DFT results

According to r2SCAN, CuMg2V2O8 [P21/c] (at 300 K) has a frequency below which heat is carried in 100 nm grains (50%) of 87 cm-1 and a frequency below which heat is carried in 100 nm grains (90%) of 267 cm-1.
According to r2SCAN+U, triclinic B₂GaNiO₆ [P-1] (at 600 kelvin) has a frequency below which heat is carried in 100 nm grains (50%) of 132 cm-1 and a frequency below which heat is carried in 100 nm grains (90%) of 325 cm-1.